{"compound": "orthorhombic Fe₆GaAl₅", "space_group": "Cmmm", "method": "r2SCAN", "number of electrons in occupied 3d states per Fe atom": 6.8, "E_F-referenced center of mass of the occupied Fe 3d partial DOS [eV]": -2.83, "number of electrons in occupied 4s states per Ga atom": 1.1, "E_F-referenced center of mass of the occupied Ga 4s partial DOS [eV]": -7.89, "number of electrons in occupied 4p states per Ga atom": 2.6, "E_F-referenced center of mass of the occupied Ga 4p partial DOS [eV]": -4.35}
{"compound": "Sr2AgAu", "space_group": "P21/m", "method": "r2SCAN", "number of electrons in occupied 4d states per Ag atom": 9.9, "E_F-referenced center of mass of the occupied Ag 4d partial DOS [eV]": -5.11, "number of electrons in occupied 5d states per Au atom": 9.9, "E_F-referenced center of mass of the occupied Au 5d partial DOS [eV]": -4.65}
{"compound": "monoclinic Ba₈CuSi₁₆", "space_group": "Pm", "method": "r2SCAN", "number of electrons in occupied 5p states per Ba atom": 6.0, "E_F-referenced center of mass of the occupied Ba 5p partial DOS [eV]": -14.36, "number of electrons in occupied 3d states per Cu atom": 9.8, "E_F-referenced center of mass of the occupied Cu 3d partial DOS [eV]": -4.20, "number of electrons in occupied 3p states per Si atom": 3.1, "E_F-referenced center of mass of the occupied Si 3p partial DOS [eV]": -3.29}
{"compound": "cubic TiTaMnCo", "space_group": "F4̄3m", "method": "r2SCAN", "number of electrons in occupied 3d states per Co atom": 7.8, "E_F-referenced center of mass of the occupied Co 3d partial DOS [eV]": -2.55}
{"compound": "Sc4CoIn3", "space_group": "P4/mmm", "method": "r2SCAN", "number of electrons in occupied 5p states per In atom": 2.5, "E_F-referenced center of mass of the occupied In 5p partial DOS [eV]": -2.57}
{"compound": "tetragonal Ca₂LaSiN", "space_group": "P4/mmm", "method": "r2SCAN", "number of electrons in occupied 5d states per La atom": 2.0, "E_F-referenced center of mass of the occupied La 5d partial DOS [eV]": -2.14, "number of electrons in occupied 4f states per La atom": 0.2, "E_F-referenced center of mass of the occupied La 4f partial DOS [eV]": -1.72, "number of electrons in occupied 3p states per Si atom": 3.7, "E_F-referenced center of mass of the occupied Si 3p partial DOS [eV]": -1.34}
{"compound": "triclinic C₁₆H₁₇NO₃S₂", "space_group": "P1̄", "method": "r2SCAN+rVV10", "number of electrons in occupied 2p states per N atom": 3.2, "nitrogen 2p band centre (filled states only, valence band top at zero) [eV]": -5.38, "number of electrons in occupied 3p states per S atom": 4.1, "sulfur 3p band centre (filled states only, valence band top at zero) [eV]": -1.88}
{"compound": "tetragonal MoP", "space_group": "I4₁md", "method": "r2SCAN", "number of electrons in occupied 4d states per Mo atom": 5.5, "E_F-referenced center of mass of the occupied Mo 4d partial DOS [eV]": -3.43, "number of electrons in occupied 3p states per P atom": 3.4, "E_F-referenced center of mass of the occupied P 3p partial DOS [eV]": -4.95}
{"compound": "rhombohedral K₂U(BO₃)₂", "space_group": "R3̄m", "method": "r2SCAN+U", "number of electrons in occupied 2p states per B atom": 1.0, "boron 2p band centre (filled states only, valence band top at zero) [eV]": -6.20, "number of electrons in occupied 2p states per O atom": 4.9, "oxygen 2p band centre (filled states only, valence band top at zero) [eV]": -4.58}
{"compound": "hexagonal Cs₆BaO₄", "space_group": "P6₃mc", "method": "r2SCAN+rVV10", "number of electrons in occupied 5p states per Cs atom": 5.9, "cesium 5p band centre (filled states only, valence band top at zero) [eV]": -8.80, "number of electrons in occupied 5p states per Ba atom": 5.9, "barium 5p band centre (filled states only, valence band top at zero) [eV]": -11.15, "number of electrons in occupied 2p states per O atom": 5.4, "oxygen 2p band centre (filled states only, valence band top at zero) [eV]": -0.64}
{"compound": "La(SeO3)F", "space_group": "P21/c", "method": "r2SCAN", "number of electrons in occupied 2p states per O atom": 4.8, "oxygen 2p band centre (filled states only, valence band top at zero) [eV]": -2.31, "number of electrons in occupied 2p states per F atom": 5.5, "fluorine 2p band centre (filled states only, valence band top at zero) [eV]": -3.04}
{"compound": "Cs2AgHgF6", "space_group": "I4/mmm", "method": "r2SCAN", "number of electrons in occupied 5p states per Cs atom": 6.0, "cesium 5p band centre (filled states only, valence band top at zero) [eV]": -6.40, "number of electrons in occupied 4d states per Ag atom": 9.3, "silver 4d band centre (filled states only, valence band top at zero) [eV]": -2.63, "number of electrons in occupied 5d states per Hg atom": 9.8, "mercury 5d band centre (filled states only, valence band top at zero) [eV]": -4.99}
{"compound": "rhombohedral Pb₂HgNpO₆", "space_group": "R3", "method": "r2SCAN", "number of electrons in occupied 6s states per Pb atom": 1.9, "lead 6s band centre (filled states only, valence band top at zero) [eV]": -5.76, "number of electrons in occupied 6p states per Pb atom": 0.9, "lead 6p band centre (filled states only, valence band top at zero) [eV]": -3.23, "number of electrons in occupied 5d states per Hg atom": 9.9, "mercury 5d band centre (filled states only, valence band top at zero) [eV]": -5.35}
{"compound": "orthorhombic Y(TeO₃)Br", "space_group": "Pnma", "method": "r2SCAN", "number of electrons in occupied 4p states per Br atom": 5.5, "bromine 4p band centre (filled states only, valence band top at zero) [eV]": -0.88, "number of electrons in occupied 2p states per O atom": 5.0, "oxygen 2p band centre (filled states only, valence band top at zero) [eV]": -2.31}
{"compound": "TaSBr", "space_group": "F-43m", "method": "r2SCAN", "number of electrons in occupied 5d states per Ta atom": 3.9, "tantalum 5d band centre (filled states only, valence band top at zero) [eV]": -3.32, "number of electrons in occupied 3p states per S atom": 4.4, "sulfur 3p band centre (filled states only, valence band top at zero) [eV]": -4.24, "number of electrons in occupied 4p states per Br atom": 5.3, "bromine 4p band centre (filled states only, valence band top at zero) [eV]": -4.61}
{"compound": "monoclinic CaPuO₂Br", "space_group": "P2₁/m", "method": "r2SCAN+U", "number of electrons in occupied 6d states per Pu atom": 1.3, "plutonium 6d band centre (filled states only, valence band top at zero) [eV]": -4.35, "number of electrons in occupied 5f states per Pu atom": 5.2, "plutonium 5f band centre (filled states only, valence band top at zero) [eV]": -0.73, "number of electrons in occupied 2p states per O atom": 5.0, "oxygen 2p band centre (filled states only, valence band top at zero) [eV]": -3.63}
{"compound": "hexagonal Sc₂Ru₃Al", "space_group": "P6₃/mmc", "method": "r2SCAN", "number of electrons in occupied 3d states per Sc atom": 1.8, "E_F-referenced center of mass of the occupied Sc 3d partial DOS [eV]": -1.88, "number of electrons in occupied 4d states per Ru atom": 7.4, "E_F-referenced center of mass of the occupied Ru 4d partial DOS [eV]": -2.58, "number of electrons in occupied 3p states per Al atom": 2.2, "E_F-referenced center of mass of the occupied Al 3p partial DOS [eV]": -3.21}
{"compound": "cubic SrPt₂", "space_group": "Fd3̄m", "method": "r2SCAN", "number of electrons in occupied 5d states per Pt atom": 9.2, "E_F-referenced center of mass of the occupied Pt 5d partial DOS [eV]": -3.23}
{"compound": "monoclinic Tl₂Pb₃PaSe₆", "space_group": "C2/m", "method": "r2SCAN+rVV10", "number of electrons in occupied 6s states per Tl atom": 1.9, "thallium 6s band centre (filled states only, valence band top at zero) [eV]": -5.06, "number of electrons in occupied 6p states per Tl atom": 1.0, "number of electrons in occupied 6s states per Pb atom": 1.9, "lead 6s band centre (filled states only, valence band top at zero) [eV]": -8.15, "number of electrons in occupied 6p states per Pb atom": 1.5}
{"compound": "Ti2MoPt", "space_group": "P4/mmm", "method": "r2SCAN", "number of electrons in occupied 3d states per Ti atom": 2.8, "E_F-referenced center of mass of the occupied Ti 3d partial DOS [eV]": -2.02, "number of electrons in occupied 4d states per Mo atom": 5.6, "E_F-referenced center of mass of the occupied Mo 4d partial DOS [eV]": -1.69, "number of electrons in occupied 5d states per Pt atom": 8.8, "E_F-referenced center of mass of the occupied Pt 5d partial DOS [eV]": -4.41}
{"compound": "monoclinic Ni₅(Se₂O₅)₂(HSeO₃)₂Cl₄", "space_group": "C2/c", "method": "r2SCAN+U", "number of electrons in occupied 3d states per Ni atom": 8.2, "nickel 3d band centre (filled states only, valence band top at zero) [eV]": -2.78, "number of electrons in occupied 1s states per H atom": 0.3, "hydrogen 1s band centre (filled states only, valence band top at zero) [eV]": -7.08, "number of electrons in occupied 4p states per Se atom": 2.1, "selenium 4p band centre (filled states only, valence band top at zero) [eV]": -5.37}
{"compound": "CeAm2N3", "space_group": "Immm", "method": "r2SCAN", "number of electrons in occupied 5f states per Am atom": 6.3, "E_F-referenced center of mass of the occupied Am 5f partial DOS [eV]": -0.73, "number of electrons in occupied 2p states per N atom": 3.9, "E_F-referenced center of mass of the occupied N 2p partial DOS [eV]": -2.75}
{"compound": "monoclinic CuMnTeO₆", "space_group": "Pc", "method": "r2SCAN+U", "number of electrons in occupied 5p states per Te atom": 1.2, "tellurium 5p band centre (filled states only, valence band top at zero) [eV]": -6.57, "number of electrons in occupied 2p states per O atom": 5.0, "oxygen 2p band centre (filled states only, valence band top at zero) [eV]": -3.68}
{"compound": "orthorhombic CeRhGe", "space_group": "Pnma", "method": "r2SCAN", "number of electrons in occupied 4s states per Ge atom": 1.3, "E_F-referenced center of mass of the occupied Ge 4s partial DOS [eV]": -8.85, "number of electrons in occupied 4p states per Ge atom": 2.7, "E_F-referenced center of mass of the occupied Ge 4p partial DOS [eV]": -2.84}